Simulation summary

In₂HSe₃I (No. 8) (element: Se) was studied in r²SCAN, initial state alone, where its average selenium 3d5/2 XPS binding energy (initial-state estimate) equals 52.63 eV and its initial-state ΔE_B of Se 3d5/2 (max − min over sites) equals 1.42 eV.

magnesium indium selenide (No. 166) (element: Se) was studied in r²SCAN, initial state alone, where its average selenium 3d5/2 XPS binding energy (initial-state estimate) equals 52.65 eV and its initial-state ΔE_B of Se 3d5/2 (max − min over sites) equals 1.17 eV.